Q: What does scalar-relativistic ωB97M-V give for a single gas-phase pair of neutral N and Mn atoms (lowest electronic state found, relative to the separated-atom limit) (remark: not checked against measurements)?
A: The energy relative to the separated atoms at R = 0.4 Å is 734.2 eV, the energy relative to the separated atoms at R = 0.45 Å is 533.4 eV, the energy relative to the separated atoms at R = 0.5 Å is 386.5 eV, the energy relative to the separated atoms at R = 0.6 Å is 201.8 eV, the energy relative to the separated atoms at R = 0.7 Å is 105.8 eV and the energy relative to the separated atoms at R = 0.8 Å is 56.41 eV.

Task: estimate the scalar-relativistic ωB97M-V result for a single gas-phase pair of neutral Ge and Pd atoms (lowest electronic state found, relative to the separated-atom limit) (remark: not checked against measurements).
Answer: energy relative to the separated atoms at R = 0.3 Å 9155.7 eV, energy relative to the separated atoms at R = 0.35 Å 6112.4 eV, energy relative to the separated atoms at R = 0.4 Å 4266.7 eV, energy relative to the separated atoms at R = 0.45 Å 3083.4 eV, energy relative to the separated atoms at R = 0.5 Å 2200.0 eV and energy relative to the separated atoms at R = 0.6 Å 1166.8 eV

Q: What does scalar-relativistic MP2 give for an isolated pair of neutral Ne and Nb atoms (lowest electronic state found, relative to the separate atoms) (remark: not checked against measurements)?
A: The energy relative to the separated atoms at R = 0.3 Å is 3179.6 eV, the energy relative to the separated atoms at R = 0.35 Å is 2166.3 eV, the energy relative to the separated atoms at R = 0.4 Å is 1537.6 eV, the energy relative to the separated atoms at R = 0.45 Å is 1128.2 eV, the energy relative to the separated atoms at R = 0.5 Å is 843.2 eV and the energy relative to the separated atoms at R = 0.6 Å is 471.5 eV.

Task: estimate the scalar-relativistic ωB97M-V result for a single gas-phase pair of neutral Sc and Xe atoms (lowest electronic state found, relative to the separated-atom limit) (remark: not checked against measurements).
Answer: energy relative to the separated atoms at R = 2 Å 6.380 eV, energy relative to the separated atoms at R = 2.2 Å 3.292 eV, energy relative to the separated atoms at R = 2.4 Å 1.743 eV, energy relative to the separated atoms at R = 2.6 Å 0.977 eV, energy relative to the separated atoms at R = 2.8 Å 0.587 eV and energy relative to the separated atoms at R = 3 Å 0.371 eV

Task: estimate the scalar-relativistic ωB97M-V result for a single gas-phase pair of neutral K and Ca atoms (lowest electronic state found, relative to the separated-atom limit) (remark: not checked against measurements).
Answer: energy relative to the separated atoms at R = 0.2 Å 7444.7 eV, energy relative to the separated atoms at R = 0.25 Å 4804.4 eV, energy relative to the separated atoms at R = 0.3 Å 3193.0 eV, energy relative to the separated atoms at R = 0.35 Å 2190.3 eV, energy relative to the separated atoms at R = 0.4 Å 1561.4 eV and energy relative to the separated atoms at R = 0.45 Å 1148.6 eV

Q: What does scalar-relativistic PBE0 give for a single gas-phase pair of neutral Se and Zr atoms (lowest electronic state found, relative to the separated-atom limit) (remark: not checked against measurements)?
A: The energy relative to the separated atoms at R = 0.3 Å is 8617.5 eV, the energy relative to the separated atoms at R = 0.35 Å is 5802.6 eV, the energy relative to the separated atoms at R = 0.4 Å is 4014.7 eV, the energy relative to the separated atoms at R = 0.45 Å is 2893.8 eV, the energy relative to the separated atoms at R = 0.5 Å is 2145.5 eV and the energy relative to the separated atoms at R = 0.6 Å is 1139.3 eV.

Task: estimate the scalar-relativistic MP2 result for a single gas-phase pair of neutral Fe and Sr atoms (lowest electronic state found, relative to the separated-atom limit) (remark: not checked against measurements; less sure, as one determinant describes the pair poorly; far from CCSD(T), as second order isn't enough).
Answer: energy relative to the separated atoms at R = 1.6 Å 3.983 eV and energy relative to the separated atoms at R = 1.8 Å 1.482 eV

Task: estimate the scalar-relativistic CCSD(T) result for a single gas-phase pair of neutral Ge and Cs atoms (lowest electronic state found, relative to the separated-atom limit) (remark: not checked against measurements).
Answer: energy relative to the separated atoms at R = 1.3 Å 64.80 eV, energy relative to the separated atoms at R = 1.4 Å 45.06 eV, energy relative to the separated atoms at R = 1.5 Å 31.34 eV, energy relative to the separated atoms at R = 1.6 Å 21.78 eV, energy relative to the separated atoms at R = 1.8 Å 10.46 eV and energy relative to the separated atoms at R = 2 Å 4.908 eV

Task: estimate the scalar-relativistic LDA result for a single gas-phase pair of neutral Br and Hg atoms (lowest electronic state found, relative to the separated-atom limit) (remark: not checked against measurements).
Answer: energy relative to the separated atoms at R = 1.4 Å 38.65 eV, energy relative to the separated atoms at R = 1.5 Å 24.58 eV, energy relative to the separated atoms at R = 1.6 Å 15.31 eV, energy relative to the separated atoms at R = 1.8 Å 5.145 eV, energy relative to the separated atoms at R = 2 Å 0.831 eV and energy relative to the separated atoms at R = 2.2 Å -0.848 eV

Q: What does scalar-relativistic r2SCAN give for a single gas-phase pair of neutral Ni and Ru atoms (lowest electronic state found, relative to the separated-atom limit) (remark: not checked against measurements)?
A: The energy relative to the separated atoms at R = 0.3 Å is 7886.1 eV, the energy relative to the separated atoms at R = 0.35 Å is 5297.6 eV, the energy relative to the separated atoms at R = 0.4 Å is 3670.8 eV, the energy relative to the separated atoms at R = 0.45 Å is 2618.8 eV, the energy relative to the separated atoms at R = 0.5 Å is 1922.4 eV and the energy relative to the separated atoms at R = 0.6 Å is 1021.9 eV.

Q: What does scalar-relativistic r2SCAN give for a single gas-phase pair of neutral Ar and Ca atoms (lowest electronic state found, relative to the separated-atom limit) (remark: not checked against measurements)?
A: The energy relative to the separated atoms at R = 0.2 Å is 7097.1 eV, the energy relative to the separated atoms at R = 0.25 Å is 4564.2 eV, the energy relative to the separated atoms at R = 0.3 Å is 3071.8 eV, the energy relative to the separated atoms at R = 0.35 Å is 2108.0 eV, the energy relative to the separated atoms at R = 0.4 Å is 1499.3 eV and the energy relative to the separated atoms at R = 0.45 Å is 1103.6 eV.

Task: estimate the scalar-relativistic MP2 result for a single gas-phase pair of neutral Li and I atoms (lowest electronic state found, relative to the separated-atom limit) (remark: not checked against measurements).
Answer: energy relative to the separated atoms at R = 0.1 Å 10567.8 eV, energy relative to the separated atoms at R = 0.15 Å 5347.5 eV, energy relative to the separated atoms at R = 0.2 Å 3179.4 eV, energy relative to the separated atoms at R = 0.25 Å 2022.3 eV, energy relative to the separated atoms at R = 0.3 Å 1341.9 eV and energy relative to the separated atoms at R = 0.35 Å 929.6 eV

Task: estimate the scalar-relativistic ωB97M-V result for a single gas-phase pair of neutral Mo and Ru atoms (lowest electronic state found, relative to the separated-atom limit) (remark: not checked against measurements).
Answer: energy relative to the separated atoms at R = 0.7 Å 896.2 eV, energy relative to the separated atoms at R = 0.8 Å 525.5 eV, energy relative to the separated atoms at R = 0.9 Å 305.4 eV, energy relative to the separated atoms at R = 1 Å 179.3 eV, energy relative to the separated atoms at R = 1.1 Å 106.1 eV and energy relative to the separated atoms at R = 1.2 Å 61.91 eV

Task: estimate the scalar-relativistic MP2 result for a single gas-phase pair of neutral O and As atoms (lowest electronic state found, relative to the separated-atom limit) (remark: not checked against measurements).
Answer: energy relative to the separated atoms at R = 0.15 Å 8898.1 eV, energy relative to the separated atoms at R = 0.2 Å 5085.9 eV, energy relative to the separated atoms at R = 0.25 Å 3240.3 eV, energy relative to the separated atoms at R = 0.3 Å 2183.1 eV, energy relative to the separated atoms at R = 0.35 Å 1479.1 eV and energy relative to the separated atoms at R = 0.4 Å 1027.2 eV

Task: estimate the scalar-relativistic PBE0 result for a single gas-phase pair of neutral Sc and Cr atoms (lowest electronic state found, relative to the separated-atom limit) (remark: not checked against measurements).
Answer: energy relative to the separated atoms at R = 0.5 Å 966.3 eV, energy relative to the separated atoms at R = 0.6 Å 532.0 eV, energy relative to the separated atoms at R = 0.7 Å 286.8 eV, energy relative to the separated atoms at R = 0.8 Å 164.8 eV, energy relative to the separated atoms at R = 0.9 Å 100.6 eV and energy relative to the separated atoms at R = 1 Å 61.11 eV

Task: estimate the scalar-relativistic Hartree-Fock result for an isolated pair of neutral Mg and Pd atoms (lowest electronic state found, relative to the separate atoms) (remark: not checked against measurements).
Answer: energy relative to the separated atoms at R = 1.8 Å 2.102 eV, energy relative to the separated atoms at R = 2 Å 0.435 eV and energy relative to the separated atoms at R = 2.2 Å -0.210 eV